We ran r²SCAN+rVV10 on beryllium [P6₃/mmc] (at 8 GPa) and found that its density of states within about 0.2 eV of the Fermi level is 0.053 states/eV per atom, its Drude plasma energy (mean over directions) is 6.042 eV, its Drude plasma energy (in the basal plane) is 6.497 eV, its Drude plasma energy (along c) is 5.010 eV, its resistivity times mean free path, ρλ (mean over directions) is 18.47 10⁻¹⁶ Ω m² and its resistivity times mean free path, ρλ (in the basal plane) is 16.32 10⁻¹⁶ Ω m². When Zr₂FeLiO₆ [Pmm2] (at 8 GPa) is calculated with DFT-PBEsol, the density of states within about 0.2 eV of the Fermi level is 0.364 states/eV per atom, the spin polarisation near the Fermi level is -76.90 % and the largest spin moment on one atom is 3.856 μB. We ran BLYP on WHfO₄ [Pc] (+6.75% shear strain between [001] and [010]) (remark: doubtful: the average over energy may be far from the value at the Fermi level itself, and can even change the other way) and found that its density of states within about 0.4 eV of the Fermi level is 0.348 states/eV per atom. We ran PET-OMat-S (machine-learned potential) on Sn₂Ni₃Ag₂ [C2/m] (+1.5% uniaxial strain along [010]) and found that its volume is 17.6 Å³/atom. When TaGaAs₂Cl₂ [Pm] (at 1 GPa) is calculated with PBE+D3(BJ), the lattice constant a is 5.663 Å, the lattice constant b is 3.500 Å, the lattice constant c is 6.308 Å, the density is 6.279 g/cm³, the mean distance to the nearest neighbour is 2.533 Å and the mean distance from the Cl site to its first shell of neighbours is 2.608 Å. We ran PBE+D3(BJ) on NbSSe [P3m1] (+2.4% biaxial strain in the (0001) plane, other dimensions held) and found that its energy relative to the unstrained cell is 14.02 meV/atom and its mean in-plane stress, positive in tension is 4.977 GPa. We ran DFT (r2SCAN) on ordered PtGe₀.₂₅Si₀.₇₅ [R3m] and found that its energy of formation is -0.48 eV/atom. We ran DFT-PBEsol on MgNaAs [P4/nmm] (-1.5% uniaxial strain along [100]) (remark: without LO-TO splitting) and found that its top optical phonon is 314 cm-1. When zinc-blende boron arsenide is calculated with rev-vdW-DF2, the computed band gap is 1.19 eV. In experiments on it, the band gap is 1.81 eV (cubic). We ran SevenNet-l3i5 (machine-learned potential) on BaCa3Al2Nb2O12 [I4mm] and found that its lowest optical phonon at the zone centre (negative if imaginary) is -167.9 cm⁻¹. When moschelite (mercurous iodide) (+1.5% uniaxial strain along [100]) is calculated with HSE06@PBE, the computed smallest direct gap is 2.603 eV. When Sn₂Ge₂SSe₃ [Pm] (+1.6% biaxial strain in the (001) plane) is calculated with rev-vdW-DF2, the lattice constant a is 4.535 Å, the lattice constant b is 4.048 Å, the lattice constant c is 11.06 Å, the density is 5.328 g/cm³, the mean distance to the nearest neighbour is 2.642 Å and the shortest distance from S to its first shell of neighbours is 2.421 Å.